We ran SevenNet-0+D3(BJ) (machine-learned potential) on SnHf2S5Se [P3m1, trigonal] and found that its E_f is -1.3 eV/atom.